{"compound": "amorphous indium gallium oxide with an atomic In:Ga ratio of 2:1", "system": "O atom (bonded to 4 In; 3.10 Å from the defect) at interstitial H (charge -1; as H on metal; nearest metals In at 1.9 Å, In at 1.9 Å, In at 2.8 Å, In at 3.0 Å and In at 3.3 Å)", "method": "r2SCAN", "remark": "not checked against measurements; a learned potential made the glass; usually not the lowest form at this charge; includes a lasting rearrangement of the glass; without the cell's charged background, about 0.2 eV higher per unit of positive charge; with the core hole its sign may differ", "initial-state O 1s binding energy relative to the average for oxygen in the defect-free film [eV]": 0.18, "initial-state O 1s core-level shift (CLS) from the same atom's binding energy in the pristine structure [eV]": 0.04}
{"compound": "Pt2/4H-SiC(0001):H (one H on each top-layer Si)", "system": "lowest form found, including any reaction with the surface", "method": "r2SCAN+rVV10", "remark": "it reacts with the surface, and a lower structure may well be missing", "r_min(Pt-Pt) within the cluster [angstrom]": 2.61, "shortest interatomic distance to H in the surface [angstrom]": 1.55, "Q_Bader of the cluster [e]": -1.29, "Σm_Hirshfeld over the cluster atoms (spin only) [μ_B]": 0.0, "cluster adhesion energy referenced to the unrelaxed gas-phase cluster in its supported shape (positive means bound) [eV]": 6.42}
{"compound": "sinoite (Si2N2O)", "system": "O_N–V_Si, charge -2, spin 1/2, about C1 symmetry, nucleus: Si with 3 N at 1.64 to 1.77 Å and 1 O at 1.65 Å, 3.08 Å from the atom with the most spin", "method": "r2SCAN on HSE06 geometries", "N↑ − N↓ in the atom's Voronoi cell [electrons]": -0.002}
{"compound": "AbA-BcB-stacked parallel H-MoTe2 bilayer", "system": "at -2% biaxial strain, sites lettered from the bottom, anions in capitals", "method": "optB86b-vdW", "remark": "not checked against measurements", "VBM relative to the vacuum level above [eV]": -4.957, "vacuum-aligned CBM (top-side vacuum reference) [eV]": -4.024}
{"compound": "reactant complex of the gas-phase ligand exchange Ni(CH2CHCH2)Cp + AlH(CH3)2 → NiHCp + Al(CH2CHCH2)(CH3)2", "system": "singlet", "method": "ωB97X-D3(BJ)", "S_rel (298 K, 1 bar, separated reactants as zero) [J/(mol K)]": -182.4, "additional inter-reactant Ni–Al bond distance [angstrom]": 2.55, "bond order (Mayer) of the additional Ni···Al bonding interaction between the reactants": 0.26, "additional inter-reactant C–Al bond distance [angstrom]": 2.13, "bond order (Mayer) of the additional C···Al bonding interaction between the reactants": 0.55, "overall charge on the first reactant's atoms by Hirshfeld (stockholder) partitioning [e]": 0.10}
{"compound": "clean Cu(111)", "system": "reaction C2H5O* + H2 → EtOH + H* at a full inhibitor layer of ethanol (bound by EtOH → C2H5O* + ½ H2; 4.7 per nm²), 1.48 nm² cell, gas at 10 Pa", "method": "transition-state theory on r2SCAN+rVV10", "remark": "this method missed its lab check on layers' densities and losses", "common logarithm of the net per-site reaction rate in s⁻¹ at 150 °C, competition from other reactions ignored": -2.4, "common logarithm of the net per-site reaction rate in s⁻¹ at 250 °C, competition from other reactions ignored": -1.4, "common logarithm of the net per-site reaction rate in s⁻¹ at 350 °C, competition from other reactions ignored": -0.7, "common logarithm of the net per-site reaction rate in s⁻¹ at 450 °C, competition from other reactions ignored": -0.3}
{"compound": "bare Cu(111) versus amorphous SiO2 with 4.1 OH per nm²", "system": "initial uptake of (cyclopentadienyl)tris(dimethylamido)hafnium after the inhibitor hexanethiol (100 Pa; a full layer wherever it stays), precursor at 10 Pa", "method": "transition-state theory on optB88-vdW//r2SCAN+rVV10 (no better than guessing on published processes)", "remark": "r2SCAN+rVV10 missed its lab check on sticking probabilities; first steps on ideal surfaces, not a film's selectivity; one patch of a glass that a learned potential made; the limits are for a further step that takes 1 s or no time; the slab has a lower form; this approach missed its lab check on selectivity; uptake on Cu(111) is rough", "lower limit of the common logarithm of the Cu(111)-to-SiO2 uptake-rate ratio at 150 °C": -47.4, "lower limit of the common logarithm of the Cu(111)-to-SiO2 uptake-rate ratio at 250 °C": -40.1, "upper limit of log10 of the uptake rate on Cu(111) over that on SiO2 at 150 °C": -35.8, "upper limit of log10 of the uptake rate on Cu(111) over that on SiO2 at 250 °C": -30.2}
{"compound": "bare NiSi (010) substrate (Pnma axes, b < a, c)", "system": "C atom (bonded to 2 H, O and C) of intact adsorbed EtOH, coverage 0.89 per nm²", "method": "RPBE ΔSCF on r2SCAN+rVV10 geometries", "remark": "its lab check passed, but had no case like this; the thin slab distorts; the surface is metastable, as it has a lower form", "C 1s core-level binding energy relative to E_F (calibrated against one experimental peak) [eV]": 286.98}
{"compound": "Mo", "space_group": "Im-3m", "system": "P on Mo's site at the coherent twin boundary on (112)", "method": "r2SCAN", "remark": "not checked against measurements", "ΔE_seg (site adjacent to the fault plane, nearest position, negative = segregation favored) [eV]": -0.147, "ΔE_seg (most favorable site near the fault, negative = segregation favored) [eV]": -0.458}
{"compound": "a regular Zn-O bond near the interface of amorphous SiO2 on amorphous InGaZnO4", "system": "0.6 Å into the amorphous SiO2 from interface 1, total charge 0, reaction: among the atoms of Zn-O + NH3, a step that breaks In-O, In-O, Zn-O, Zn-O, Zn-O, Si-N and N-H and forms In-O, Zn-N, Zn-O, Zn-N and O-H", "method": "HISS", "remark": "one path at one site in one model; a more direct path may be much lower; may include a change elsewhere in the stack; not checked against measurements", "saddle-point energy relative to the neutral site and NH3 at infinite separation [eV]": 3.63}
{"compound": "MoSi2", "space_group": "I4/mmm", "system": "F substituting for Mo in an off-center position", "method": "LAK + defect scattering theory", "remark": "not checked against measurements; only the initial slope, as a whole at.% may add far less", "Tr(Δρ_0)/(3c) (c → 0) [μΩ cm per at.%]": 73.8}
{"compound": "ferroelectric Pca2_1 ZrO2(001) film sandwiched between W-terminated WN(0001) electrodes under short-circuit conditions", "system": "8 cation planes thick, NiAs-type WN strained to fit the film, abrupt single-domain model, polarization counted from cubic fluorite", "method": "RPBE on r2SCAN+rVV10 geometries", "remark": "the same calculation in HSE06 missed its lab check; the electrode is strained by up to 6.8%", "φ_Bn at the interface where P points from the electrode into the film [eV]": 1.74, "n-type Schottky barrier with polarisation pointing towards the interface [eV]": 1.73, "hole barrier Φ_h at the interface with negative bound polarization charge [eV]": 2.23, "p-type Schottky barrier with polarisation pointing towards the interface [eV]": 2.24}
{"compound": "amorphous indium zinc oxide (In:Zn = 1:5 in atomic ratio) with interstitial hydrogen", "system": "150-atom sample no. 4", "method": "HISS + transition-state theory with r2SCAN prefactors", "remark": "a learned potential made the glass; the activation energy is too high, to judge by measurements", "log10(D [cm²/s]) (q = +1, T = 100 °C)": -17.5, "log10(D [cm²/s]) (q = +1, T = 200 °C)": -14.3, "log10(D [cm²/s]) (q = +1, T = 300 °C)": -12.3, "log10(D [cm²/s]) (q = +1, T = 400 °C)": -10.9}
{"compound": "brookite TiO2(100) (Pbca, free-standing slab, 5 cation layers)", "system": "indexed on a 9.2 × 5.4 × 5.1 Å cell, bare", "method": "r2SCAN+rVV10", "remark": "not checked against measurements", "effective coordination number (ECoN) of cation layer 1 from the higher-vacuum-level surface": 4.4, "effective coordination number (ECoN) of cation layer 2 from the higher-vacuum-level surface": 5.8, "effective coordination number (ECoN) of cation layer 3 from the higher-vacuum-level surface": 5.9, "effective coordination number (ECoN) of cation layer 4 from the higher-vacuum-level surface": 5.9, "effective coordination number (ECoN) of cation layer 5 from the higher-vacuum-level surface": 4.3}
{"compound": "GaF3 (amorphous)", "system": "reaction Ga* + 3 F* + 3 CH4(g) → Ga vacancy + Ga(CH3)3(g) + 3 HF(g) at a top Ga atom (originally bonded to 5 F), 1.39 nm² cell", "method": "HSE06-D3(BJ)//r2SCAN+rVV10", "remark": "r2SCAN+rVV10 missed its lab check on which materials etch; one site of one small amorphous model", "energy of the overall reaction per atom removed [eV]": 5.47}
{"compound": "amorphous Ta2O5 surface bearing 4.7 OH groups per nm²", "system": "bis(ethylbenzene)molybdenum adsorbed, 1.27 nm² cell", "method": "optB88-vdW//r2SCAN+rVV10", "remark": "not checked against measurements; crowded by its periodic images; one patch of a glass that a learned potential made; the slab has a lower form", "molecular E_ads, negative for exothermic adsorption [eV]": -1.58}